First-principles data

crystal	symmetry	system	method	E_strain [meV atom⁻¹]	mean in-plane stress σ∥ (positive = tensile) [GPa]
Sn2O3	C2/m	+2% biaxial strain parallel to (001)	MACE-MPA-0+D3(BJ) (machine-learned potential)	3.471	1.742